When the recoil ejection of O from the surface of bare anatase TiO2(101) (O recoil perpendicular to and away from the surface, outermost site, 2 O–Ti surface bonds, cell area 1.16 nm², 0 K) is calculated with r²SCAN molecular dynamics (remark: not checked against measurements), the estimated kinetic energy remaining in the outward motion of O once free of the surface, given a recoil of 9.947 eV is 0.39 eV and the estimated kinetic energy remaining in the outward motion of O once free of the surface, given a recoil of 12.21 eV is 2.90 eV.